Computed values

Within DFT-LDA, a Ni dopant on an Ag site (Ni_Ag) in gamma-CuTi-type AgTi (25% Ni) is found to have an electronic DOS in a window of about ±0.4 eV centered on the Fermi energy of 0.606 states/eV per atom.